[HSE06 with spin-orbit coupling where it matters, averaged at 300 K, over all directions] Zn8Se7S [F-43m], carriers: both: direction-averaged hole mass from HSE06 = 0.69 m0